G0W0 from r²SCAN run on AgMg2InS4 (#31) finished: onset of fast impact ionization (II) by conduction electrons in one-shot GW = 8.18 eV, onset energy of fast impact ionization for holes (G0W0) = 11.8 eV, hot-electron lifetime 15 eV above the conduction band edge (G0W0) = 0.68 fs, calculated G0W0 quasiparticle gap used in the ionisation rate calculation = 3.33 eV
DFT (r2SCAN) run on BaSr2Y6O12 (#174) finished: optical dielectric constant calculated with r2SCAN = 3.91